Simulation summary

crystal	space group	system	theory	remark	conduction band minimum below the vacuum level [eV]
Al2 Mg2 S2 Se3	-	neutral missing Se atom (VSe) (3-fold site) in a sheet, calculated in a cell of 36 atoms	LDA	-	4.51
Ag2 Br1 Cl1 (110)	I4̄2d, #122	8.5 Å thick layer	TASK	-	4.01
Br1 H1 I1 Y1	-	neutral missing Y atom (VY) in a sheet, calculated in a cell of 36 atoms	r2SCAN+rVV10	doubtful	5.21
Ag5Te2Se	C2/c	(110) surface, 8.7 Å film	r2SCAN+D3(BJ)-ATM	-	5.30
In2AlPSb2	I-4m2	(100) surface, 6.6 Å film	LDA	-	4.79
Ga1 In1 P1 Sb1 (100)	Pmm2, #25	18.9 Å thick layer	rev-vdW-DF2	-	4.25
Cd1 Hg1 S2 (112̄0)	R3m, #160	8.3 Å thick layer	PBEsol	-	4.64
hexagonal LaBr₃ (0001)	P6₃/m, #176	11.1 Å thick layer	PBEsol	-	3.42
CdZn4O5	I-4	(100) surface, 7.3 Å film	WC	-	4.85
Ge2 Se1 Te1	Pmc2₁, #26	isolated sheet, 1-layer	rev-vdW-DF2	-	3.66
K2MnH6	Fm-3m	(110) surface, 11.4 Å film	PBEsol	-	3.66
O4 Sn1 Sr2 (110)	Cmce, #64	13.0 Å thick layer	TASK	-	1.20
Ag1 Ga1 Se3 Zn1 (010)	Cm, #8	8.0 Å thick layer	PBEsol+D3(BJ)	-	4.15
PdGeS3	Cmc21	sheet, 3 layers	LDA	doubtful: the cell may not be fully relaxed	5.00
F2 O2 U1	R3̄m, #166	isolated sheet, 4-layer slab	TASK	-	6.27
BaAg2VS4	I222	(010) surface, 7.0 Å film	EV93	-	4.17